Formula  Symmetry  Method  Result
CrSe2 (chromium diselenide)  Cmcm, no. 63  LDA  largest spin moment on one atom 0.000 μB
CaC2-type barium dioxide  -  vdW-DF-cx  computed smallest direct gap 2.123 eV
YSc2Al3N6  P-3m1, no. 164  PBEsol  lowest optical phonon at the zone centre (negative if imaginary) 107.5 cm⁻¹
Ru3PdAl4  Pmmm, no. 47  PET-MAD-S 1.6 (machine-learned potential)  bulk modulus 194 GPa